{"formula": "BaCaMg4Sb4", "sg": "Cmmm", "case": "1 + 1 superlattice", "xc": "PET-OMat-S (machine-learned potential)", "volume [Å^3/atom]": 30}
{"formula": "LaCuHgAu intermetallic", "sg": "C2/m", "case": "2 + 2 superlattice", "xc": "PET-MAD-S 1.6 (machine-learned potential)", "heat of formation [eV per atom]": -0.4}
{"formula": "BaSrAg4Al2 intermetallic", "sg": "C2/m", "case": "2 + 2 superlattice", "xc": "r2SCAN", "heat of formation [eV per atom]": -0.2}
{"formula": "Cu2ScLaCa2Se6", "sg": "Pm", "case": "1 + 1 superlattice", "xc": "SG4", "remark": "doubtful: it includes the strain energy of another functional's geometry", "heat of formation [eV per atom]": -1.4}
{"formula": "Hf2Ti2Fe3Ir intermetallic", "sg": "P4mm", "case": "2 + 2 superlattice", "xc": "PBEsol+DMFT", "largest lasting magnetic moment of any d shell in the paramagnetic regime [Bohr magnetons]": 0.435, "maximum instantaneous local moment of a d shell [Bohr magnetons]": 1.719, "quasiparticle mass renormalization": 1.468}
{"formula": "Pb4Ca2Te3Se3", "sg": "Pmmm", "case": "1 + 1 superlattice", "xc": "PBEsol", "hole conductivity effective mass (directional harmonic mean) [m_e]": 0.176}
{"formula": "Ge4SeSTe2", "sg": "Pm", "case": "2 + 2 superlattice", "xc": "rev-vdW-DF2", "photon energy at which the absorption coefficient reaches 10 μm⁻¹ [eV]": 0.892, "reflectance at 589 nm [%]": 50.95, "real refractive index (589 nm)": 4.842, "imaginary refractive index (589 nm)": 2.315, "real refractive index (193 nm)": 0.941, "imaginary refractive index (193 nm)": 1.971}
{"formula": "Sc4Ag2MgCu intermetallic", "sg": "Amm2", "case": "1 + 1 superlattice", "xc": "MACE-MPA-0 (machine-learned potential)", "G_VRH [GPa]": 29.08, "isotropic Young's modulus in the Voigt–Reuss–Hill (VRH) scheme [GPa]": 75.70, "highest Gamma-point phonon wavenumber of the calculated cell [cm-1]": 265.0, "isotropic Poisson ratio (VRH)": 0.302, "longitudinal wave speed c_L in a polycrystal [km/s]": 4.533, "v_t (polycrystal) [km/s]": 2.415}